HfTeS [P2/m], temperature: 600 by Boltzmann equation in PET-MAD, on a structure that the potential relaxed and DFT didn't -> avg. phonon linewidth/frequency (600 K, BTE, ML potential) 4.98 %, wave-like tunneling fraction of κL at 600 K from the Boltzmann transport equation with a machine learning potential 7.26 %, proportion of heat-carrying phonon scattering due to 4-phonon interactions at 600 K (Peierls-Boltzmann equation, machine-learning force field) 12.5 %, phonon mean free path at 50% cumulative lattice thermal conductivity at 600 K (BTE, machine-learning potential) 28.9 nm